According to PBEsol, the band of the wag of H bonded to Ru and Si (one mode per cell) at the reacting site after the step Si-H* + Ru(EtCp)(dmpd) → Si-Ru(EtCp)* + Hdmpd (dmpd = 2,4-dimethylpentadienyl) on Si(100)-(2×1)-H phase with all dimers doubly occupied as H–Si–Si–H (1.2 nm² cell) (remark: the product may have lower forms) has an ω_harm of 515 1/cm.
At the LAK on r2SCAN geometries level, an In atom (bonded to 5 O; 2.84 Å from the defect) at interstitial H (charge +1; as a hydroxyl; nearest metals In at 2.6 Å, In at 2.7 Å, In at 2.7 Å, In at 2.8 Å and In at 2.8 Å) in amorphous oxide of In and Zn in the atomic ratio 5:1 (remark: such values missed their lab check, which had only other elements; a learned potential made the glass) shows a ¹¹⁵In C_Q of -197 MHz.
According to rev-vdW-DF2, the band of the Si-O stretch of OH bonded to Si (mixed with the bend of OH bonded to Si; motion of the slab's own bonds; the higher in wavenumber of 2 such; one mode per cell) at the reacting site before the step O-H* + SiMe2(NMe2)2 → O-SiMe(NMe2)2* + CH4 on amorphous SiO2 slab bearing 4.1 OH per square nanometer of surface (1.5 nm² cell) (remark: such values missed their lab check in r2SCAN+rVV10; one small patch, and a learned potential made the glass) has an ω_harm of 1039 1/cm.
According to LAK on r2SCAN geometries, an O atom (bonded to 3 In and 1 Zn; to 2 In and 1 Zn without the defect; 2.97 Å from the defect) at an O vacancy with one H 3.1 Å away (charge -1; as H on metal; the missing O was bonded to 3 In; the metals nearest to the vacant site are In at 1.5 Å, In at 2.1 Å, In at 2.4 Å, Zn at 2.4 Å and In at 3.6 Å) in amorphous oxide of In and Zn in the atomic ratio 2:1 (remark: such values missed their lab check; a learned potential made the glass; it may ionize in a larger cell; metals trap two of the electrons, and in HSE06 such forms are almost never as stable as charge +1; includes a lasting rearrangement of the glass) has a ¹⁷O quadrupole coupling C_Q (eQV_zz/h) of -1.50 MHz.
According to r2SCAN, a Si dangling bond (backed by three O) with added Br near the interface of SiO2 on the polar faces of 4H-SiC (4.6 Å into the amorphous SiO2 from interface 1, the Si face, (0001), of 4H-SiC against SiO2) (remark: one site in one model; the site was built around H, so may be tight; a lower structure may be missing; not checked against measurements) has a reaction energy ΔE for passivation with Br2 molecules as the atom reservoir (ΔE < 0 if exothermic, E_F at midgap in 4H-SiC) of -2.62 eV and a passivation energy ΔE_pass with HBr as precursor and 1/2 H2 as by-product (negative = exothermic), E_F at midgap of 4H-SiC of -2.09 eV.
At the r2SCAN+rVV10 level, Zn at the coincidence interface of Ru(0001) with two sheets of graphene (one solute atom per 0.82 nm², matched at 13:16 surface cells, rotated by 13.9°, graphene strained by -1% and -1%) (remark: not checked against measurements; an idealized interface, with no sites tried inside the graphene) shows a ΔE_seg (free surface) for a solute moving from a bulk Ru substitutional site onto the Ru fracture surface, negative if bound of -1.41 eV.
At the RPBE//r2SCAN+rVV10 level, the etch step (*N)Si(OH)3 + H2O(g) → *NH + Si(OH)4(g) (H2O breaking the last Si-N back bond, with a neighbouring group of the surface as the proton's relay; once the site has reacted with 2 H2O) on β-phase Si3N4 (0001) surface functionalized with OH at 6.0 groups/nm² and NH at 6.0 groups/nm² (1.50 nm² cell) (remark: not checked against measurements; a better way to the gas may need less; the reference surface relaxed to a lower form; the surface is metastable, as it has a lower form) shows a desorption energy of the gas-phase product of 0.27 eV.
According to HSE06 at r2SCAN's lattice, C on Si's site next to F on C's site in 4H-SiC (P63mc) (4H polytype, charge +2, Cs symmetry) has an interatomic distance d_C–C from the defect C, averaged over 3 adjacent C atoms of 1.563 Å and an average F–Si bond length over 2 bonds to the defect F of 1.899 Å.